## In-Ga-Zn oxide (amorphous, 1:1:4 metal atomic ratio), O atom (neighbours Ga at 1.85 Å (which has 4 O), Zn at 1.89 Å (4 O), Zn at 1.92 Å (4 O)), pristine structure from quench run 5, 1 eV line broadening, absolute energy scale set by the measured peak of ZnO
r²SCAN with half a core hole results
remark: not checked against measurements; a learned potential made the glass
maximum cross-section σ_max of the 1st of 3 O K-edge absorption peaks: 1.34 Mb
O K-edge absorption cross section at the 2nd of 3 peaks: 0.53 Mb
O K-edge XAS peak height (absolute cross section, 3rd of 3 peaks): 0.52 Mb

## amorphous indium zinc oxide with an atomic In:Zn ratio of 5:1, O atom (neighbours Zn at 2.11 Å (which has 5 O), In at 2.14 Å (6 O), In at 2.16 Å (5 O), In at 2.23 Å (6 O)), pristine structure from quench run 6, 1 eV line broadening, absolute energy scale set by the measured peak of ZnO
r²SCAN with half a core hole results
remark: not checked against measurements; a learned potential made the glass
maximum cross-section σ_max of the 1st of 3 O K-edge absorption peaks: 1.22 Mb
O K-edge absorption cross section at the 2nd of 3 peaks: 0.91 Mb
O K-edge XAS peak height (absolute cross section, 3rd of 3 peaks): 0.51 Mb

## InGaZnO4 in a low-density amorphous state at 4.75 g/cm³, O atom (neighbours Ga at 1.81 Å (which has 4 O), Zn at 1.84 Å (3 O), Zn at 1.91 Å (4 O)), pristine structure from quench run 7, 1 eV line broadening, absolute energy scale set by the measured peak of ZnO
r²SCAN with half a core hole results
remark: not checked against measurements; a learned potential made the glass
maximum cross-section σ_max of the 1st of 2 O K-edge absorption peaks: 1.31 Mb
O K-edge absorption cross section at the 2nd of 2 peaks: 0.54 Mb

## In-Ga-Zn oxide (amorphous, 2:1:3 metal atomic ratio), O atom (neighbours Ga at 1.81 Å (which has 4 O), Zn at 2.05 Å (4 O), In at 2.16 Å (6 O)), pristine structure from quench run 5, 1 eV line broadening, absolute energy scale set by the measured peak of ZnO
r²SCAN with half a core hole results
remark: not checked against measurements; a learned potential made the glass
absorption cross-section at the only O K-edge peak: 1.20 Mb

## amorphous In2O3, O atom (neighbours In at 2.10 Å (which has 6 O), In at 2.18 Å (5 O), In at 2.21 Å (5 O), In at 2.24 Å (6 O)), defect-free, quenched sample 7, 1 eV broadening, energy scale calibrated to ZnO's measured peak
r²SCAN with half a core hole results
remark: not checked against measurements; a learned potential made the glass
maximum cross-section σ_max of the 1st of 2 O K-edge absorption peaks: 1.14 Mb
O K-edge absorption cross section at the 2nd of 2 peaks: 0.92 Mb

## amorphous indium zinc oxide with an atomic In:Zn ratio of 2:1, O atom (neighbours Zn at 1.97 Å (which has 4 O), In at 2.11 Å (4 O), In at 2.17 Å (6 O); 2.33 Å from the defect) at an O vacancy (charge +2; the missing O was bonded to 3 In and 1 Zn; nearest metals In at 2.1 Å, In at 2.2 Å, Zn at 2.3 Å, In at 2.7 Å and Zn at 3.2 Å), spectral broadening 1 eV, measured ZnO peak used as the energy calibration standard
LAK with a full core hole on r²SCAN geometries results
remark: not checked against measurements; a learned potential made the glass; includes a lasting rearrangement of the glass
maximum cross-section σ_max of the 1st of 5 O K-edge absorption peaks: 0.80 Mb
O K-edge absorption cross section at the 2nd of 5 peaks: 0.77 Mb
O K-edge XAS peak height (absolute cross section, 3rd of 5 peaks): 0.75 Mb
O K-edge NEXAFS peak height (absolute cross section, 4th of 5 peaks): 0.42 Mb
O K-edge NEXAFS peak height (absolute cross section, 5th of 5 peaks): 0.36 Mb

## amorphous gallium zinc oxide with an atomic Ga:Zn ratio of 2:1, O atom (neighbours Ga at 1.81 Å (which has 4 O), Ga at 1.84 Å (4 O), Zn at 2.04 Å (4 O)), pristine structure from quench run 1, 1 eV line broadening, absolute energy scale set by the measured peak of ZnO
r²SCAN with a full core hole results
remark: not checked against measurements; a learned potential made the glass
maximum cross-section σ_max of the 1st of 2 O K-edge absorption peaks: 1.30 Mb
O K-edge absorption cross section at the 2nd of 2 peaks: 0.40 Mb

## In-Ga-Zn oxide (amorphous, 2:1:2 metal atomic ratio), O atom (of a hydroxyl; neighbours Ga at 2.00 Å (which has 5 O), In at 2.13 Å (5 O), In at 2.47 Å (5 O); H at 1.000 Å; 1.0 Å from the defect) at interstitial H (charge +1; as a hydroxyl; nearest metals Zn at 2.5 Å, Ga at 2.5 Å, Zn at 2.5 Å, In at 2.7 Å and In at 2.7 Å), spectral broadening 1 eV, measured ZnO peak used as the energy calibration standard
LAK with a full core hole on r²SCAN geometries results
remark: not checked against measurements; a learned potential made the glass; includes a lasting rearrangement of the glass
maximum cross-section σ_max of the 1st of 2 O K-edge absorption peaks: 0.74 Mb
O K-edge absorption cross section at the 2nd of 2 peaks: 1.28 Mb

## amorphous indium gallium oxide with an atomic In:Ga ratio of 1:2, O atom (of a hydroxyl; neighbours Ga at 1.93 Å (which has 5 O), In at 2.41 Å (7 O); H at 0.971 Å; 0.97 Å from the defect) at interstitial H (charge +1; as a hydroxyl; nearest metals Ga at 2.3 Å, In at 2.7 Å, Ga at 3.1 Å, In at 3.3 Å and Ga at 3.3 Å), spectral broadening 1 eV, measured ZnO peak used as the energy calibration standard
LAK with a full core hole on r²SCAN geometries results
remark: not checked against measurements; a learned potential made the glass
maximum cross-section σ_max of the 1st of 3 O K-edge absorption peaks: 1.55 Mb
O K-edge absorption cross section at the 2nd of 3 peaks: 0.88 Mb
O K-edge XAS peak height (absolute cross section, 3rd of 3 peaks): 0.45 Mb

## amorphous indium zinc oxide with an atomic In:Zn ratio of 1:1, O atom (neighbours In at 2.06 Å (which has 5 O), In at 2.08 Å (5 O), In at 2.36 Å (6 O), In at 2.51 Å (6 O)), pristine structure from quench run 5, 1 eV line broadening, absolute energy scale set by the measured peak of ZnO
r²SCAN with a full core hole results
remark: not checked against measurements; a learned potential made the glass
maximum cross-section σ_max of the 1st of 3 O K-edge absorption peaks: 1.14 Mb
O K-edge absorption cross section at the 2nd of 3 peaks: 0.65 Mb
O K-edge XAS peak height (absolute cross section, 3rd of 3 peaks): 0.72 Mb

## In-Ga-Zn oxide (amorphous, 2:3:1 metal atomic ratio), O atom (neighbours Ga at 1.84 Å (which has 4 O), In at 2.06 Å (6 O), Zn at 2.07 Å (5 O)), quenched configuration 5, free of defects, after an energy-lowering rearrangement, broadening width 1 eV, measured ZnO peak used as the energy calibration standard
r²SCAN with a full core hole results
remark: not checked against measurements; a learned potential made the glass
maximum cross-section σ_max of the 1st of 4 O K-edge absorption peaks: 1.00 Mb
O K-edge absorption cross section at the 2nd of 4 peaks: 0.88 Mb
O K-edge XAS peak height (absolute cross section, 3rd of 4 peaks): 0.46 Mb
O K-edge NEXAFS peak height (absolute cross section, 4th of 4 peaks): 0.50 Mb

## In-Ga-Zn oxide (amorphous, 5:1:6 metal atomic ratio), O atom (neighbours Ga at 1.83 Å (which has 4 O), Zn at 1.98 Å (5 O), In at 2.14 Å (6 O), Zn at 2.35 Å (5 O)), pristine structure from quench run 5, 1 eV line broadening, absolute energy scale set by the measured peak of ZnO
LAK with a full core hole on r²SCAN geometries results
remark: not checked against measurements; a learned potential made the glass
maximum cross-section σ_max of the 1st of 2 O K-edge absorption peaks: 0.95 Mb
O K-edge absorption cross section at the 2nd of 2 peaks: 1.13 Mb

## In-Ga-Zn oxide (amorphous, 3:1:1 metal atomic ratio), O atom (of a hydroxyl; neighbours Zn at 1.98 Å (which has 4 O), In at 2.10 Å (5 O); H at 0.973 Å; 0.97 Å from the defect) at interstitial H (charge +1; as a hydroxyl; nearest metals Zn at 2.4 Å, In at 2.6 Å, In at 2.7 Å, In at 2.8 Å and In at 3.4 Å), spectral broadening 1 eV, measured ZnO peak used as the energy calibration standard
r²SCAN with half a core hole results
remark: not checked against measurements; a learned potential made the glass
absorption cross-section at the only O K-edge peak: 1.38 Mb

## amorphous In-Ga-Zn oxide (In:Ga:Zn = 5:1:3), O atom (neighbours Zn at 1.97 Å (which has 4 O), In at 2.18 Å (5 O), In at 2.20 Å (6 O), In at 2.25 Å (6 O)), defect-free, quenched sample 5, 1 eV broadening, energy scale calibrated to ZnO's measured peak
r²SCAN with half a core hole results
remark: not checked against measurements; a learned potential made the glass
maximum cross-section σ_max of the 1st of 3 O K-edge absorption peaks: 0.94 Mb
O K-edge absorption cross section at the 2nd of 3 peaks: 1.09 Mb
O K-edge XAS peak height (absolute cross section, 3rd of 3 peaks): 1.04 Mb

## amorphous indium zinc oxide with an atomic In:Zn ratio of 1:2, O atom (neighbours Zn at 1.96 Å (which has 4 O), Zn at 1.99 Å (4 O), In at 2.17 Å (6 O), Zn at 2.21 Å (5 O)), pristine structure from quench run 1, 1 eV line broadening, absolute energy scale set by the measured peak of ZnO
r²SCAN with a full core hole results
remark: not checked against measurements; a learned potential made the glass
maximum cross-section σ_max of the 1st of 4 O K-edge absorption peaks: 0.94 Mb
O K-edge absorption cross section at the 2nd of 4 peaks: 0.86 Mb
O K-edge XAS peak height (absolute cross section, 3rd of 4 peaks): 0.52 Mb
O K-edge NEXAFS peak height (absolute cross section, 4th of 4 peaks): 0.37 Mb

## amorphous indium zinc oxide with an atomic In:Zn ratio of 1:5, O atom (of a hydroxyl; neighbours Zn at 1.99 Å (which has 4 O), Zn at 2.04 Å (4 O), Zn at 2.16 Å (5 O); H at 1.024 Å; 1.02 Å from the defect) at interstitial H (charge +1; as a hydroxyl; nearest metals Zn at 2.2 Å, Zn at 2.4 Å, Zn at 2.5 Å, Zn at 2.6 Å and Zn at 3.0 Å), spectral broadening 1 eV, measured ZnO peak used as the energy calibration standard
r²SCAN with a full core hole results
remark: not checked against measurements; a learned potential made the glass; includes a lasting rearrangement of the glass
maximum cross-section σ_max of the 1st of 2 O K-edge absorption peaks: 1.09 Mb
O K-edge absorption cross section at the 2nd of 2 peaks: 1.04 Mb

## amorphous indium gallium oxide with an atomic In:Ga ratio of 1:5, O atom (neighbours Ga at 1.93 Å (which has 6 O), In at 2.04 Å (6 O), In at 2.13 Å (5 O)), pristine structure from quench run 7, 1 eV line broadening, absolute energy scale set by the measured peak of ZnO
r²SCAN with a full core hole results
remark: not checked against measurements; a learned potential made the glass
maximum cross-section σ_max of the 1st of 4 O K-edge absorption peaks: 0.58 Mb
O K-edge absorption cross section at the 2nd of 4 peaks: 0.79 Mb
O K-edge XAS peak height (absolute cross section, 3rd of 4 peaks): 1.01 Mb
O K-edge NEXAFS peak height (absolute cross section, 4th of 4 peaks): 0.35 Mb

## In-Ga-Zn oxide (amorphous, 1:3:6 metal atomic ratio), O atom (neighbours Zn at 1.93 Å (which has 4 O), Zn at 1.96 Å (4 O), Zn at 1.99 Å (4 O), Zn at 2.04 Å (4 O)), pristine structure from quench run 6, 1 eV line broadening, absolute energy scale set by the measured peak of ZnO
r²SCAN with a full core hole results
remark: not checked against measurements; a learned potential made the glass
maximum cross-section σ_max of the 1st of 3 O K-edge absorption peaks: 1.40 Mb
O K-edge absorption cross section at the 2nd of 3 peaks: 0.55 Mb
O K-edge XAS peak height (absolute cross section, 3rd of 3 peaks): 0.49 Mb

## amorphous In-Ga-Zn oxide (In:Ga:Zn = 2:1:1), O atom (neighbours Ga at 1.98 Å (which has 5 O), In at 2.11 Å (5 O), In at 2.20 Å (6 O), In at 2.32 Å (6 O)), defect-free, quenched sample 8, 1 eV broadening, energy scale calibrated to ZnO's measured peak
r²SCAN with half a core hole results
remark: not checked against measurements; a learned potential made the glass
maximum cross-section σ_max of the 1st of 2 O K-edge absorption peaks: 1.16 Mb
O K-edge absorption cross section at the 2nd of 2 peaks: 0.99 Mb

## amorphous indium gallium oxide with an atomic In:Ga ratio of 1:1, O atom (neighbours Ga at 1.82 Å (which has 4 O), In at 2.07 Å (5 O), In at 2.09 Å (6 O)), pristine structure from quench run 7, 1 eV line broadening, absolute energy scale set by the measured peak of ZnO
r²SCAN with half a core hole results
remark: not checked against measurements; a learned potential made the glass
maximum cross-section σ_max of the 1st of 4 O K-edge absorption peaks: 0.87 Mb
O K-edge absorption cross section at the 2nd of 4 peaks: 0.97 Mb
O K-edge XAS peak height (absolute cross section, 3rd of 4 peaks): 0.39 Mb
O K-edge NEXAFS peak height (absolute cross section, 4th of 4 peaks): 0.41 Mb

## amorphous In-Ga oxide (In:Ga = 2:1), O atom (neighbours In at 2.06 Å (which has 6 O), In at 2.11 Å (5 O), In at 2.13 Å (7 O)), defect-free, quenched sample 3, 1 eV broadening, energy scale calibrated to ZnO's measured peak
r²SCAN with half a core hole results
remark: not checked against measurements; a learned potential made the glass
maximum cross-section σ_max of the 1st of 2 O K-edge absorption peaks: 1.14 Mb
O K-edge absorption cross section at the 2nd of 2 peaks: 0.95 Mb

## In-Ga-Zn oxide (amorphous, 1:3:2 metal atomic ratio), O atom (neighbours Ga at 1.85 Å (which has 4 O), Zn at 1.90 Å (4 O), Zn at 1.91 Å (4 O)), pristine structure from quench run 6, 1 eV line broadening, absolute energy scale set by the measured peak of ZnO
LAK with a full core hole on r²SCAN geometries results
remark: not checked against measurements; a learned potential made the glass
maximum cross-section σ_max of the 1st of 4 O K-edge absorption peaks: 1.22 Mb
O K-edge absorption cross section at the 2nd of 4 peaks: 0.69 Mb
O K-edge XAS peak height (absolute cross section, 3rd of 4 peaks): 0.41 Mb
O K-edge NEXAFS peak height (absolute cross section, 4th of 4 peaks): 0.47 Mb

## In-Ga-Zn oxide (amorphous, 1:4:1 metal atomic ratio), mean spectrum of 8 random O atoms, pristine structure from quench run 5, 1 eV line broadening, absolute energy scale set by the measured peak of ZnO
r²SCAN with a full core hole results
remark: not checked against measurements; a learned potential made the glass
absorption cross-section at the only O K-edge peak: 1.00 Mb

## amorphous gallium zinc oxide with an atomic Ga:Zn ratio of 1:2, O atom (neighbours Zn at 1.97 Å (which has 4 O), Zn at 1.97 Å (4 O), Zn at 1.98 Å (4 O), Zn at 2.25 Å (4 O); 2.31 Å from the defect) at an O vacancy (charge 0; the missing O was bonded to 4 Zn; nearest metals Zn at 1.7 Å, Zn at 1.8 Å, Zn at 2.0 Å, Zn at 3.1 Å and Zn at 3.3 Å), spectral broadening 1 eV, measured ZnO peak used as the energy calibration standard
r²SCAN with half a core hole results
remark: not checked against measurements; a learned potential made the glass
maximum cross-section σ_max of the 1st of 2 O K-edge absorption peaks: 1.26 Mb
O K-edge absorption cross section at the 2nd of 2 peaks: 0.73 Mb

## amorphous gallium zinc oxide with an atomic Ga:Zn ratio of 1:1, O atom (neighbours Ga at 1.81 Å (which has 4 O), Ga at 1.81 Å (4 O), Zn at 2.07 Å (4 O); 3.29 Å from the defect) at an O vacancy (charge +2; the missing O was bonded to 2 Ga and 1 Zn; nearest metals Ga at 1.6 Å, Ga at 2.0 Å, Zn at 2.0 Å, Zn at 3.0 Å and Zn at 3.4 Å), spectral broadening 1 eV, measured ZnO peak used as the energy calibration standard
r²SCAN with half a core hole results
remark: not checked against measurements; a learned potential made the glass; includes a lasting rearrangement of the glass
maximum cross-section σ_max of the 1st of 2 O K-edge absorption peaks: 1.30 Mb
O K-edge absorption cross section at the 2nd of 2 peaks: 0.51 Mb

## In-Ga-Zn oxide (amorphous, 3:2:1 metal atomic ratio), O atom (neighbours Ga at 1.91 Å (which has 5 O), Zn at 1.97 Å (4 O), Ga at 1.98 Å (4 O), In at 2.23 Å (6 O); 2.34 Å from the defect) at an O vacancy (charge 0; the missing O was bonded to 1 In, 2 Ga and 1 Zn; nearest metals In at 1.6 Å, Ga at 1.6 Å, Ga at 2.7 Å, Zn at 3.1 Å and Ga at 3.2 Å), spectral broadening 1 eV, measured ZnO peak used as the energy calibration standard
LAK with a full core hole on r²SCAN geometries results
remark: not checked against measurements; a learned potential made the glass; the structure isn't a minimum in HSE06
maximum cross-section σ_max of the 1st of 3 O K-edge absorption peaks: 1.20 Mb
O K-edge absorption cross section at the 2nd of 3 peaks: 0.73 Mb
O K-edge XAS peak height (absolute cross section, 3rd of 3 peaks): 0.80 Mb

## amorphous indium zinc oxide with an atomic In:Zn ratio of 1:3, mean spectrum of 56 random O atoms, no defects present, broadening width 1 eV, energy scale anchored to the peak measured in ZnO
LAK with a full core hole on r²SCAN geometries results
remark: not checked against measurements; a learned potential made the glass
absorption cross-section at the only O K-edge peak: 0.92 Mb

## amorphous In-Ga-Zn oxide (In:Ga:Zn = 2:2:1), O atom (of a hydroxyl; neighbours Zn at 1.99 Å (which has 4 O), In at 2.12 Å (6 O), In at 2.55 Å (6 O); H at 0.985 Å; 0.98 Å from the defect) at interstitial H (charge +1; as a hydroxyl; nearest metals Zn at 2.5 Å, Zn at 2.7 Å, Ga at 2.8 Å, In at 2.8 Å and In at 2.9 Å), 1 eV broadening, energy scale calibrated to ZnO's measured peak
r²SCAN with half a core hole results
remark: not checked against measurements; a learned potential made the glass
maximum cross-section σ_max of the 1st of 3 O K-edge absorption peaks: 0.63 Mb
O K-edge absorption cross section at the 2nd of 3 peaks: 1.40 Mb
O K-edge XAS peak height (absolute cross section, 3rd of 3 peaks): 1.32 Mb